Simulation summary

v2-sregTM gives LaAgPb (P63mc) a density of states within about 0.4 eV of the Fermi level of 0.253 states/eV per atom.
OFR2 predicts that Ni₃CuRhTa (R3m) has a density of states within about 0.4 eV of the Fermi level of 0.974 states/eV per atom.